Relaxed structures from a DFT study of interstitial H at the threading edge (a-type) dislocation in AlN (P63mc)

They can include metastable forms and reference structures, such as a clean host or a free molecule. Learned potentials proposed many of the starting structures, and made any amorphous part.

The defect in the dipole's cell (Al340HN340, charge -3), relaxed in r2SCAN:
681
Lattice="26.4386 0 -0.0002 1.6211 26.9622 -0.0001 0 0 9.9566" pbc="T T T"
Al 24.311 21.834 0.021
N 20.816 19.029 1.739
N 8.982 9.048 1.824
N 22.179 16.248 1.828
N 19.29 16.432 1.842
N 25.093 16.41 1.841
N 23.552 19.014 1.809
N 26.406 19.32 1.838
N 20.014 21.88 1.793
N 24.474 21.947 1.838
N 22.193 0.134 1.892
N 18.918 0.154 1.895
N 15.589 0.349 1.892
N 25.526 0.289 1.894
N 2.405 0.453 1.892
N 5.71 0.616 1.895
N 12.269 0.562 1.894
N 8.987 0.674 1.896
N 20.571 2.801 1.892
N 23.806 2.825 1.893
N 17.331 2.876 1.895
N 0.654 2.953 1.895
N 3.97 3.123 1.897
N 14.027 3.06 1.897
N 7.326 3.318 1.9
N 10.673 3.29 1.899
N 19.013 5.501 1.892
N 22.187 5.471 1.89
N 25.374 5.523 1.893
N 15.812 5.614 1.898
N 2.168 5.658 1.898
N 12.53 5.832 1.906
N 5.468 5.875 1.907
N 8.984 6.243 1.934
N 20.66 8.179 1.881
N 23.72 8.184 1.881
N 17.618 8.264 1.883
N 26.772 8.279 1.883
N 14.628 8.436 1.882
N 3.336 8.466 1.88
N 11.751 8.717 1.86
N 6.207 8.755 1.858
N 19.208 10.942 1.872
N 22.189 10.885 1.869
N 25.172 10.945 1.871
N 1.683 11.119 1.875
N 16.266 11.109 1.876
N 13.366 11.345 1.874
N 4.588 11.367 1.872
N 7.486 11.607 1.86
N 10.478 11.598 1.861
N 20.71 13.609 1.855
N 23.664 13.608 1.853
N 17.79 13.781 1.866
N 26.593 13.776 1.864
N 3.062 14.014 1.871
N 14.886 14.009 1.873
N 5.989 14.221 1.871
N 11.967 14.215 1.872
N 8.98 14.289 1.871
N 1.547 16.672 1.862
N 16.397 16.682 1.865
N 4.486 16.865 1.871
N 13.464 16.869 1.873
N 7.474 16.965 1.875
N 10.481 16.966 1.876
N 17.979 19.343 1.85
N 2.918 19.505 1.866
N 15.026 19.525 1.869
N 5.932 19.624 1.876
N 12.018 19.634 1.877
N 8.977 19.668 1.879
N 16.82 22.12 1.866
N 27.564 22.081 1.867
N 4.266 22.23 1.878
N 7.409 22.319 1.883
N 10.545 22.331 1.884
N 13.679 22.263 1.881
N 22.163 24.355 1.892
N 18.745 24.597 1.879
N 25.618 24.601 1.899
N 2.487 24.757 1.886
N 15.435 24.821 1.885
N 5.75 24.905 1.888
N 8.978 24.982 1.89
N 12.193 24.955 1.889
Al 22.223 18.024 2.428
Al 25.017 18.231 2.438
Al 25.988 21.09 2.429
Al 22.187 1.932 2.47
Al 18.943 1.957 2.471
Al 15.649 2.138 2.473
Al 25.473 2.064 2.475
Al 2.341 2.233 2.475
Al 5.674 2.412 2.475
Al 12.319 2.358 2.474
Al 8.995 2.481 2.475
Al 20.593 4.595 2.475
Al 23.787 4.618 2.475
Al 0.578 4.736 2.479
Al 17.393 4.672 2.476
Al 14.137 4.846 2.481
Al 3.854 4.903 2.482
Al 7.224 5.105 2.499
Al 10.791 5.072 2.504
Al 19.112 7.298 2.479
Al 22.19 7.268 2.477
Al 25.275 7.319 2.479
Al 1.904 7.446 2.483
Al 16.059 7.408 2.483
Al 4.901 7.634 2.487
Al 13.063 7.597 2.487
Al 7.717 7.935 2.496
Al 10.228 7.906 2.493
Al 20.685 9.976 2.474
Al 23.697 9.982 2.474
Al 17.691 10.063 2.478
Al 26.696 10.079 2.477
Al 14.741 10.239 2.479
Al 3.213 10.264 2.479
Al 6.113 10.526 2.478
Al 11.84 10.497 2.477
Al 8.979 10.746 2.477
Al 19.213 12.736 2.47
Al 22.189 12.678 2.465
Al 25.167 12.742 2.467
Al 1.667 12.921 2.472
Al 16.28 12.912 2.473
Al 13.371 13.139 2.476
Al 4.579 13.156 2.476
Al 7.497 13.358 2.481
Al 10.459 13.35 2.481
Al 20.704 15.395 2.459
Al 23.673 15.398 2.451
Al 17.79 15.583 2.464
Al 26.591 15.58 2.463
Al 3.058 15.814 2.471
Al 14.887 15.81 2.472
Al 5.997 15.997 2.478
Al 11.953 15.993 2.478
Al 8.976 16.061 2.48
Al 19.344 18.221 2.451
Al 1.469 18.478 2.462
Al 16.463 18.485 2.465
Al 4.442 18.653 2.471
Al 7.46 18.748 2.476
Al 10.491 18.749 2.477
Al 13.502 18.658 2.474
Al 21.241 20.641 2.498
Al 18.325 21.111 2.458
Al 2.713 21.285 2.459
Al 15.217 21.308 2.464
Al 5.85 21.408 2.468
Al 12.098 21.42 2.47
Al 8.977 21.453 2.472
Al 20.383 23.631 2.451
Al 23.992 23.56 2.466
Al 27.302 23.835 2.454
Al 17.039 23.888 2.461
Al 4.143 24.007 2.464
Al 13.788 24.047 2.466
Al 7.375 24.104 2.469
Al 10.579 24.119 2.47
Al 22.179 26.183 2.462
Al 18.838 26.381 2.465
Al 25.514 26.35 2.474
Al 2.396 26.528 2.469
Al 15.513 26.606 2.468
Al 5.704 26.69 2.47
Al 12.23 26.748 2.47
Al 8.978 26.776 2.471
N 7.688 7.841 4.346
N 10.26 7.821 4.346
N 8.978 10.715 4.333
N 20.698 15.368 4.335
N 23.683 15.354 4.329
N 17.768 15.548 4.349
N 26.619 15.535 4.348
N 22.212 18.006 4.289
N 19.324 18.186 4.32
N 25.084 18.152 4.309
N 21.177 20.714 4.262
N 18.27 21.121 4.347
N 26.135 21.093 4.332
N 18.938 1.99 4.383
N 22.192 1.962 4.383
N 25.474 2.091 4.384
N 15.64 2.175 4.383
N 2.346 2.268 4.384
N 5.68 2.442 4.389
N 12.309 2.391 4.389
N 8.993 2.507 4.39
N 20.595 4.611 4.38
N 23.789 4.635 4.38
N 17.394 4.69 4.382
N 0.576 4.754 4.382
N 3.852 4.926 4.387
N 14.136 4.87 4.387
N 7.238 5.136 4.395
N 10.766 5.111 4.394
N 19.116 7.294 4.372
N 22.191 7.266 4.371
N 25.272 7.316 4.371
N 1.891 7.436 4.37
N 16.071 7.398 4.371
N 4.871 7.608 4.365
N 13.092 7.573 4.366
N 17.684 10.044 4.366
N 20.681 9.959 4.363
N 23.699 9.964 4.363
N 26.703 10.058 4.365
N 3.222 10.24 4.366
N 14.733 10.215 4.367
N 6.119 10.495 4.357
N 11.834 10.466 4.359
N 22.188 12.65 4.35
N 19.201 12.711 4.355
N 25.18 12.71 4.353
N 1.688 12.889 4.361
N 16.26 12.883 4.362
N 4.598 13.129 4.362
N 13.352 13.111 4.364
N 7.506 13.335 4.355
N 10.449 13.327 4.355
N 3.082 15.785 4.359
N 14.865 15.781 4.361
N 6.011 15.978 4.362
N 8.977 16.045 4.362
N 11.94 15.973 4.363
N 1.507 18.448 4.351
N 16.442 18.458 4.352
N 4.462 18.639 4.363
N 13.489 18.642 4.364
N 7.467 18.739 4.367
N 10.487 18.74 4.368
N 2.756 21.292 4.367
N 15.193 21.31 4.366
N 5.865 21.413 4.372
N 12.09 21.422 4.372
N 8.98 21.457 4.374
N 23.939 23.592 4.387
N 20.368 23.695 4.363
N 17.027 23.923 4.376
N 27.324 23.884 4.373
N 4.157 24.036 4.376
N 7.382 24.124 4.378
N 10.578 24.135 4.378
N 13.78 24.067 4.377
N 22.177 26.23 4.385
N 18.825 26.432 4.377
N 25.509 26.37 4.388
N 2.406 26.57 4.38
N 15.501 26.643 4.381
N 5.713 26.723 4.382
N 8.98 26.8 4.383
N 12.224 26.774 4.383
Al 23.574 19.186 4.844
Al 12.545 5.837 4.942
Al 5.449 5.882 4.941
Al 8.98 6.297 4.863
Al 8.98 8.991 4.946
Al 22.202 16.3 4.933
Al 25.082 16.427 4.936
Al 1.537 16.666 4.95
Al 18.017 19.333 4.941
Al 26.361 19.317 4.928
Al 24.316 21.648 4.87
Al 27.545 22.086 4.942
Al 22.175 24.344 4.94
Al 25.562 24.528 4.945
Al 22.195 0.133 4.955
Al 18.922 0.159 4.95
Al 25.508 0.283 4.959
Al 15.597 0.367 4.957
Al 2.395 0.472 4.961
Al 5.707 0.633 4.96
Al 12.274 0.578 4.959
Al 8.989 0.687 4.959
Al 20.574 2.806 4.958
Al 23.806 2.834 4.959
Al 17.335 2.888 4.958
Al 0.645 2.965 4.961
Al 3.963 3.143 4.96
Al 14.032 3.079 4.958
Al 7.324 3.338 4.954
Al 10.675 3.313 4.953
Al 19.021 5.505 4.96
Al 22.188 5.477 4.961
Al 25.368 5.531 4.96
Al 15.826 5.62 4.957
Al 2.152 5.666 4.958
Al 20.662 8.179 4.963
Al 23.718 8.185 4.963
Al 17.625 8.259 4.965
Al 26.766 8.277 4.964
Al 14.637 8.423 4.966
Al 3.325 8.454 4.966
Al 6.209 8.72 4.959
Al 11.749 8.685 4.959
Al 19.208 10.94 4.962
Al 22.19 10.886 4.961
Al 25.175 10.943 4.961
Al 1.687 11.109 4.964
Al 16.262 11.097 4.964
Al 4.594 11.349 4.965
Al 13.358 11.326 4.965
Al 7.493 11.582 4.965
Al 10.467 11.571 4.965
Al 20.715 13.62 4.955
Al 23.667 13.615 4.953
Al 17.787 13.775 4.958
Al 26.597 13.772 4.956
Al 3.067 14.003 4.96
Al 14.879 13.993 4.962
Al 5.996 14.207 4.965
Al 11.957 14.198 4.966
Al 8.978 14.277 4.966
Al 19.303 16.439 4.95
Al 16.404 16.669 4.955
Al 4.482 16.855 4.962
Al 13.464 16.855 4.964
Al 7.472 16.958 4.966
Al 10.479 16.957 4.967
Al 20.869 19.072 4.996
Al 2.898 19.501 4.957
Al 15.045 19.514 4.961
Al 5.924 19.621 4.965
Al 12.025 19.628 4.966
Al 8.976 19.665 4.967
Al 20.017 21.865 5.015
Al 16.833 22.116 4.964
Al 4.256 22.237 4.96
Al 7.405 22.324 4.963
Al 10.548 22.335 4.963
Al 13.689 22.264 4.961
Al 18.77 24.61 4.964
Al 2.466 24.771 4.956
Al 15.45 24.833 4.959
Al 5.741 24.92 4.96
Al 8.978 24.993 4.961
Al 12.2 24.965 4.96
N 11.75 8.718 6.838
N 6.207 8.755 6.836
N 8.982 9.048 6.802
N 19.208 10.941 6.85
N 22.189 10.883 6.847
N 25.173 10.943 6.849
N 7.485 11.607 6.838
N 10.478 11.597 6.839
N 20.71 13.607 6.833
N 23.667 13.603 6.832
N 17.786 13.776 6.844
N 26.593 13.774 6.842
N 3.06 14.015 6.849
N 5.988 14.221 6.849
N 8.979 14.289 6.849
N 22.191 16.236 6.797
N 19.279 16.42 6.827
N 25.091 16.407 6.817
N 1.544 16.674 6.84
N 16.39 16.678 6.844
N 4.484 16.866 6.849
N 20.822 19.025 6.815
N 23.562 18.974 6.757
N 17.96 19.34 6.823
N 26.395 19.325 6.821
N 2.915 19.509 6.844
N 15.016 19.522 6.847
N 24.383 21.874 6.825
N 19.863 21.979 6.837
N 27.555 22.088 6.843
N 22.194 0.128 6.874
N 18.918 0.162 6.87
N 25.522 0.275 6.87
N 15.581 0.366 6.871
N 2.404 0.452 6.87
N 5.71 0.616 6.873
N 12.267 0.565 6.873
N 8.986 0.674 6.875
N 20.573 2.802 6.87
N 23.807 2.823 6.872
N 0.652 2.949 6.873
N 17.33 2.879 6.873
N 3.97 3.122 6.875
N 14.024 3.065 6.875
N 7.326 3.318 6.878
N 10.672 3.291 6.878
N 19.014 5.501 6.87
N 22.188 5.471 6.868
N 25.374 5.522 6.871
N 15.812 5.615 6.876
N 2.167 5.656 6.876
N 12.529 5.833 6.885
N 5.468 5.875 6.885
N 8.984 6.243 6.912
N 20.66 8.179 6.86
N 23.72 8.183 6.86
N 17.618 8.263 6.861
N 26.773 8.278 6.861
N 14.627 8.436 6.86
N 3.335 8.466 6.859
N 1.683 11.118 6.853
N 16.265 11.107 6.854
N 13.366 11.344 6.852
N 4.587 11.367 6.85
N 14.884 14.007 6.852
N 11.966 14.214 6.85
N 13.46 16.867 6.851
N 7.472 16.966 6.853
N 10.478 16.966 6.854
N 5.931 19.625 6.854
N 12.013 19.634 6.855
N 8.974 19.668 6.857
N 16.791 22.117 6.855
N 4.264 22.232 6.858
N 7.407 22.319 6.862
N 10.542 22.331 6.862
N 13.67 22.263 6.859
N 22.168 24.355 6.873
N 25.604 24.559 6.858
N 18.725 24.651 6.871
N 2.486 24.756 6.863
N 15.432 24.826 6.866
N 5.75 24.906 6.866
N 8.977 24.982 6.868
N 12.192 24.956 6.868
Al 22.188 1.93 7.449
Al 18.945 1.962 7.447
Al 19.212 12.736 7.446
Al 22.189 12.676 7.442
Al 25.168 12.738 7.446
Al 20.702 15.395 7.426
Al 23.673 15.389 7.43
Al 17.783 15.578 7.441
Al 26.592 15.574 7.439
Al 3.056 15.815 7.448
Al 14.882 15.808 7.449
Al 22.16 18.005 7.393
Al 19.35 18.24 7.406
Al 25.04 18.193 7.42
Al 1.472 18.478 7.435
Al 16.458 18.485 7.437
Al 4.44 18.654 7.45
Al 18.357 21.115 7.4
Al 26.045 21.094 7.428
Al 2.717 21.287 7.439
Al 15.208 21.306 7.438
Al 5.849 21.408 7.448
Al 12.093 21.419 7.448
Al 20.356 23.608 7.419
Al 23.978 23.6 7.43
Al 27.309 23.845 7.437
Al 17.047 23.885 7.427
Al 4.144 24.009 7.444
Al 13.788 24.047 7.442
Al 7.375 24.105 7.447
Al 10.578 24.119 7.448
Al 22.172 26.184 7.436
Al 25.51 26.332 7.443
Al 18.831 26.407 7.443
Al 2.397 26.528 7.448
Al 15.513 26.609 7.444
Al 5.704 26.69 7.448
Al 12.229 26.749 7.448
Al 8.977 26.776 7.449
Al 15.645 2.148 7.451
Al 25.47 2.057 7.452
Al 2.341 2.232 7.454
Al 5.673 2.411 7.454
Al 12.318 2.36 7.452
Al 8.994 2.481 7.453
Al 20.595 4.596 7.453
Al 23.787 4.617 7.454
Al 0.577 4.734 7.457
Al 17.394 4.674 7.454
Al 14.135 4.849 7.459
Al 3.854 4.902 7.46
Al 7.224 5.105 7.477
Al 10.79 5.073 7.482
Al 19.112 7.298 7.457
Al 22.191 7.268 7.455
Al 25.275 7.318 7.457
Al 1.904 7.444 7.462
Al 16.059 7.408 7.461
Al 4.901 7.634 7.465
Al 13.063 7.598 7.465
Al 7.717 7.935 7.475
Al 10.227 7.906 7.471
Al 20.684 9.976 7.452
Al 23.697 9.98 7.452
Al 17.691 10.063 7.455
Al 26.696 10.078 7.455
Al 14.74 10.238 7.457
Al 3.213 10.264 7.457
Al 6.113 10.526 7.456
Al 11.839 10.497 7.455
Al 8.978 10.746 7.455
Al 1.667 12.92 7.451
Al 16.277 12.909 7.451
Al 13.369 13.138 7.454
Al 4.578 13.157 7.454
Al 7.496 13.358 7.459
Al 10.457 13.35 7.459
Al 5.995 15.998 7.456
Al 11.95 15.992 7.457
Al 8.975 16.061 7.458
Al 7.458 18.748 7.454
Al 10.488 18.749 7.455
Al 13.496 18.656 7.45
Al 23.181 20.608 7.463
Al 8.975 21.453 7.45
N 23.102 20.691 9.25
N 19.115 7.294 9.35
N 22.191 7.266 9.349
N 25.273 7.316 9.349
N 1.891 7.437 9.348
N 16.07 7.398 9.35
N 4.87 7.609 9.343
N 13.091 7.573 9.344
N 7.688 7.841 9.325
N 10.259 7.821 9.324
N 17.683 10.042 9.344
N 20.681 9.958 9.341
N 23.7 9.964 9.341
N 26.703 10.059 9.343
N 3.221 10.241 9.344
N 14.731 10.213 9.346
N 6.119 10.495 9.335
N 11.833 10.466 9.337
N 8.977 10.714 9.311
N 22.187 12.647 9.328
N 19.196 12.704 9.333
N 25.181 12.709 9.331
N 1.687 12.891 9.339
N 16.256 12.879 9.341
N 4.597 13.129 9.34
N 13.35 13.11 9.342
N 7.505 13.335 9.333
N 10.447 13.326 9.334
N 20.684 15.35 9.309
N 23.681 15.351 9.31
N 17.754 15.539 9.329
N 26.613 15.542 9.324
N 3.079 15.785 9.337
N 14.859 15.779 9.34
N 6.009 15.978 9.34
N 8.975 16.045 9.341
N 11.936 15.972 9.341
N 22.174 17.95 9.261
N 19.276 18.17 9.293
N 25.052 18.167 9.292
N 1.495 18.448 9.323
N 16.424 18.455 9.331
N 4.455 18.64 9.341
N 13.48 18.641 9.343
N 7.463 18.739 9.345
N 10.483 18.739 9.346
H 20.744 20.573 9.339
N 18.247 21.109 9.329
N 26.07 21.089 9.322
N 2.734 21.291 9.342
N 15.183 21.306 9.347
N 23.957 23.681 9.346
N 18.938 1.993 9.361
N 22.191 1.964 9.361
N 25.477 2.095 9.359
N 15.641 2.176 9.363
N 2.346 2.267 9.362
N 5.679 2.442 9.368
N 12.309 2.391 9.367
N 8.993 2.507 9.368
N 20.595 4.612 9.358
N 23.789 4.636 9.358
N 17.393 4.691 9.36
N 0.577 4.756 9.36
N 3.852 4.926 9.365
N 14.136 4.87 9.366
N 7.237 5.136 9.373
N 10.765 5.111 9.373
N 5.857 21.413 9.35
N 12.086 21.422 9.351
N 8.976 21.457 9.352
N 20.377 23.652 9.354
N 17.027 23.921 9.351
N 27.316 23.882 9.352
N 4.153 24.034 9.355
N 7.38 24.123 9.356
N 10.577 24.135 9.356
N 13.779 24.067 9.355
N 22.166 26.236 9.361
N 18.83 26.434 9.362
N 25.517 26.385 9.356
N 2.406 26.569 9.359
N 15.502 26.643 9.36
N 5.712 26.722 9.361
N 8.98 26.8 9.361
N 12.224 26.774 9.361
Al 8.98 6.297 9.841
Al 20.822 19.004 9.842
Al 22.196 0.136 9.929
Al 18.923 0.167 9.933
Al 25.511 0.291 9.938
Al 15.596 0.368 9.936
Al 2.395 0.472 9.94
Al 5.707 0.633 9.939
Al 12.274 0.578 9.936
Al 8.988 0.687 9.937
Al 20.574 2.808 9.937
Al 23.806 2.835 9.937
Al 17.334 2.89 9.937
Al 0.646 2.968 9.939
Al 3.963 3.143 9.938
Al 14.032 3.079 9.937
Al 7.324 3.338 9.932
Al 10.674 3.313 9.932
Al 19.021 5.506 9.938
Al 22.188 5.477 9.939
Al 25.368 5.532 9.938
Al 15.826 5.62 9.936
Al 2.152 5.667 9.936
Al 12.545 5.837 9.921
Al 5.449 5.882 9.919
Al 20.662 8.178 9.941
Al 23.719 8.185 9.941
Al 17.624 8.258 9.943
Al 26.766 8.278 9.943
Al 14.636 8.422 9.945
Al 3.325 8.455 9.945
Al 6.209 8.72 9.938
Al 11.748 8.684 9.938
Al 8.98 8.991 9.925
Al 19.206 10.935 9.941
Al 22.19 10.883 9.939
Al 25.175 10.943 9.94
Al 1.686 11.111 9.942
Al 16.261 11.094 9.943
Al 4.594 11.35 9.943
Al 13.357 11.325 9.943
Al 7.493 11.582 9.943
Al 10.466 11.571 9.943
Al 20.709 13.608 9.933
Al 23.668 13.609 9.933
Al 17.783 13.768 9.936
Al 26.595 13.775 9.936
Al 3.067 14.003 9.939
Al 14.876 13.991 9.94
Al 5.995 14.207 9.944
Al 11.955 14.198 9.944
Al 8.977 14.277 9.944
Al 22.185 16.259 9.922
Al 19.288 16.419 9.917
Al 25.078 16.428 9.926
Al 1.536 16.666 9.931
Al 16.395 16.666 9.932
Al 4.48 16.856 9.941
Al 13.459 16.854 9.942
Al 7.47 16.958 9.945
Al 10.476 16.957 9.945
Al 17.985 19.322 9.92
Al 26.355 19.312 9.919
Al 2.889 19.499 9.938
Al 15.031 19.512 9.938
Al 5.919 19.62 9.944
Al 12.019 19.628 9.944
Al 8.972 19.665 9.945
Al 19.907 21.869 9.864
Al 16.811 22.119 9.923
Al 27.513 22.078 9.939
Al 4.243 22.234 9.939
Al 7.4 22.324 9.942
Al 10.545 22.335 9.942
Al 13.682 22.265 9.939
Al 22.191 24.363 9.921
Al 18.762 24.615 9.922
Al 25.572 24.564 9.949
Al 2.464 24.768 9.939
Al 15.449 24.835 9.932
Al 5.739 24.918 9.939
Al 8.977 24.993 9.94
Al 12.199 24.965 9.938
Al 23.515 19.05 9.953
